Calculated properties

crystal	system	theory	remark	isotropic ²⁹Si hyperfine coupling a [MHz]	axial ²⁹Si hyperfine coupling b (A∥ = a + 2b) [MHz]
Si	Pt$_{Si}$, charge -1, spin 1/2, about C1 symmetry, nucleus: Si with 1 Pt at 2.34 Å and 3 Si at 2.34 to 2.38 Å, 2.34 Å from the atom with the most spin	DD-PBE0 on HSE06 geometries	not the lowest state that a search found; the ground state is unsure; rough, as it's sensitive to the k-mesh; the isotropic part lacks core polarization	-100	-17.4
4H-SiC	O$_{C}$, 4H polytype, charge +1, spin 1/2, on the hexagonal site of C, about Cs symmetry, nucleus: Si with 3 C at 1.85 Å, with the most spin	PBEsol on HSE06 geometries	the isotropic part lacks core polarization	-253	-51.1